[DFT (PBE)] cubic ordered ZnTe₀.₂₅Se₀.₇₅ [P4̄3m]: alloy formation enthalpy from the F4̄3m parent compounds ZnSe and ZnTe = 17.86 meV per atom
[rev-vdW-DF2] 2H-WTe₂ [P6₃/mmc], Br_Te, 1 of 16 replaced: a = 3.512 angstrom, c-axis length = 14.21 angstrom, average of the 3 shortest interatomic distances from the doping site = 2.637 angstrom, ΔV_atom/V_atom = -0.720 %
[DFT (PBEsol)] monoclinic NbWGe₂Si₂ [C2/m], (100) slab, thickness t = 12.2 Å: D(E) averaged from about 0.2 eV below to about 0.2 eV above EF = 0.572 states/eV per atom
[PET-OMAD-S (machine-learned potential)] monoclinic PbSiGe₂ [Cm]: arithmetic mean of the Voigt and Reuss shear moduli = 26.25 GPa, Young's modulus E in the Hill approximation = 67.72 GPa, Γ-point frequency of the computational cell's topmost phonon branch = 369.9 cm^-1, Poisson's ratio (Voigt–Reuss–Hill average) = 0.290, longitudinal wave velocity of the polycrystalline aggregate = 3.810 km s⁻¹, aggregate shear-wave velocity VS = 2.073 km s⁻¹
[DFT (PBEsol)] WTaSi4 [Cmmm], (100) surface, 6.9 Å film (remark: doubtful: it includes the strain energy of another functional's geometry): surface energy γ = 2.49 J/m^2
[DFT (r2SCAN)] FeSi-type RuSi, (001) slab, thickness t = 7.1 Å: E_vac − EF = 4.70 eV
[MACE-MPA-0 (machine-learned potential)] hexagonal BaSi₂ [P6/mmm], Y_Ba, 1 of 12 replaced: substitutional energy = 0.09 eV
[PBE+D3(BJ)] trigonal Si₂CGe [P3m1], (112̄0) slab, thickness t = 8.7 Å: E_vac − E_VBM = 4.45 eV
[PET-OMat-S (machine-learned potential)] orthorhombic ordered AgGaTe₀.₅Se₁.₅ [Fmm2], Zn_Ga, 1 of 8 replaced: substitutional energy = 0.05 eV
[DFT (PBE)] HfO2 [P42/nmc], under +1% of biaxial strain in the (001) plane: calculated largest energy gap near the Fermi level = 4.593 eV, calculated electronic gap between occupied and empty levels = 4.593 eV; vs expt.: unstrained HfO2 (phase not stated): band gap 5.55 eV
[DFT (PBEsol)] α-cristobalite GeO₂, (001) slab, thickness t = 9.1 Å: electron affinity χ = 6.07 eV
[HSE06@PBE] orthorhombic In₂PBr [Pmn2₁], (100) slab, thickness t = 6.2 Å: electron affinity χ = 4.29 eV